Calculated properties

Crystal & Symmetry & Theory & Result \\
\hline
wurtzite aluminium antimonide & - & PW91 & C$_{33}$ 107.0 GPa; C$_{44}$ 23.29 GPa \\
rhombohedral magnesium hafnate & R32 & PBE & C$_{33}$ 237.6 GPa; C$_{44}$ 68.45 GPa; Poisson's ratio (Hill) 0.292; polycrystalline longitudinal sound velocity 5.878 km/s; polycrystalline shear wave velocity 3.183 km/s; θ$_{D}$^el 463.7 K \\
rhombohedral AlScN$_{2}$ & R$\bar{3}$m & PBEsol & C$_{33}$ 510.8 GPa; C$_{44}$ 144.1 GPa \\
hexagonal dicesium telluride & P6$_{3}$/mmc & PBE+D3 & C$_{33}$ 18.50 GPa; C$_{44}$ 7.02 GPa \\